With r²SCAN+rVV10, we obtain for rhombohedral Cl6 Hg1 Pb1 Rb2 (No. 148) a mn* parallel to the (001) plane of 0.38 m₀ and a me*[001] of 0.48 m₀.
With r²SCAN+rVV10, we obtain for CsTlWS4 (P21/m) a me* along b of 1.1 m₀, a me*[100] of 1.5 m₀ and a me* (⊥ ab) of 4.1 m₀.
With r2SCAN, we obtain for orthorhombic Ba1 Ca1 Sn1 (No. 62) a me* along b of 0.15 m₀, a me*[001] of 0.54 m₀ and a me*[100] of 0.80 m₀.
With r²SCAN+rVV10, we obtain for triclinic Cl8 In2 Sn1 U1 (No. 2) an electron m* at 5° relative to the c axis of 17 m₀ and a me* at 14° from [11̄0] of 46 m₀.
Calculations on monoclinic As2 Fe1 O6 Sr2 (No. 12) with r²SCAN+U yield a me* along b of 0.51 m₀, a me* at 8° from [101̄] of 1.1 m₀ and a me* at 6° from [101] of 1.8 m₀.
Calculations on h-MnInO₃ (No. 185) with r²SCAN+U yield a mn* parallel to the (001) plane of 0.62 m₀ and a me*[001] of 3.1 m₀.
Calculations on Sr6TeSe2S3 (C2/m) with r²SCAN+rVV10 yield a me* along b of 0.39 m₀, an electron effective mass at 5° from c* of 0.40 m₀ and an electron effective mass at 5° from the a axis of 0.42 m₀.
Calculations on orthorhombic Cu2 S4 Sn1 Zn1 (No. 31) with r2SCAN yield a me*[001] of 0.13 m₀, a me*[100] of 0.15 m₀ and a me* along b of 0.17 m₀.
Calculations on monoclinic Co1 I1 O2 Sb1 (No. 11) with r²SCAN+U+rVV10 yield an electron eff. mass (7° off the (100) normal) of 3.6 m₀, a me* along b of 13 m₀ and an electron m* at 7° relative to the c axis of 15 m₀.
With r²SCAN+rVV10, we obtain for KPb2Cl5 (P21/c) a me* along b of 1.2 m₀, an electron effective mass at 19° from the a axis of 1.6 m₀ and an electron effective mass at 19° from c* of 2.2 m₀.
With r²SCAN+U, we obtain for orthorhombic Mg1 O10 V4 Zn1 (No. 38) a me* along b of 2.3 m₀ and a me*[001] of 26 m₀.
Calculations on alpha-YSF (P4/nmm) with r2SCAN yield a mn* parallel to the (001) plane of 0.32 m₀ and a me*[001] of 0.98 m₀.
Calculations on LaF3 (Pmmn) with r2SCAN yield a me*[100] of 4.9 m₀, a me* along b of 7.3 m₀ and a me*[001] of 9.9 m₀.
Calculations on rhombohedral La4 O12 Ti3 (No. 148) with r2SCAN yield a mn* parallel to the (001) plane of 2.4 m₀ and a me*[001] of 26 m₀.
Calculations on SrPtTeO6 (P312) with r2SCAN yield a mn* parallel to the (001) plane of 2.2 m₀ and a me*[001] of 8.8 m₀.
Calculations on FeSe3O9 (Cc) with r²SCAN+U yield a me*[001] of 3.4 m₀, a me* along b of 4.2 m₀ and a me* (⊥ bc) of 19 m₀.
Calculations on CsZn5Cl11 (C2/m) with r²SCAN+rVV10 yield an electron eff. mass (19° off the (100) normal) of 0.40 m₀, a me* along b of 0.44 m₀ and an electron m* at 19° relative to the c axis of 0.48 m₀.
Calculations on monoclinic Ba2 O7 V2 (No. 12) with r2SCAN yield an electron m* at 12° relative to the c axis of 2.1 m₀, an electron eff. mass (12° off the (100) normal) of 3.7 m₀ and a me* along b of 14 m₀.
With r²SCAN+U, we obtain for Sr2CoIrO6 (P-1) a me* at 17° from [111̄] of 1.3 m₀, a me* at 20° from [11̄1̄] of 2.1 m₀ and a me* at 15° from [11̄1] of 3.3 m₀.
Calculations on orthorhombic Sn1 Te4 U1 (No. 36) with r²SCAN+rVV10 yield a me*[001] of 2.3 m₀, a me*[100] of 5.0 m₀ and a me* along b of 29 m₀.
Calculations on NaPdBr4 (P21/c) with r²SCAN+rVV10 yield an electron effective mass at 3° from c* of 5.0 m₀, a me* along b of 6.6 m₀ and an electron effective mass at 3° from the a axis of 17 m₀.
Calculations on orthorhombic Cl9 Nb2 Rb5 S4 (No. 71) with r²SCAN+rVV10 yield a me*[100] of 1.9 m₀.
With r2SCAN, we obtain for Na3(CO3)Cl (R-3c) a mn* parallel to the (001) plane of 0.51 m₀ and a me*[001] of 0.59 m₀.
Calculations on tetragonal Ca2 O1 Se1 (No. 129) with r2SCAN yield a mn* parallel to the (001) plane of 0.34 m₀ and a me*[001] of 1.5 m₀.